First-principles data

| Formula | Case | Functional | Remark | Reaction free energy at 25 °C [kJ/mol] |
|---|---|---|---|---|
| aqueous HCl + W(O)2(OH)(OW(O)2(OH)) reaction that gives W(O)2Cl(OH) + W(O)2(OH)2 | undissociated molecules at 1 mol/L in pure water, no explicit solvent | ωB97M-V/C-PCM//B3LYP-D4 | checked against only a few measurements | -10.2 |